{"compound": "orthorhombic AuK₂As (110) surface", "space_group": "#63", "method": "r2SCAN", "surface energy [J m-2]": 0.34}
{"compound": "cubic pyrochlore yttrium pyrogermanate (111) surface", "method": "r2SCAN", "remark": "may be polar", "surface energy [J m-2]": 1.76}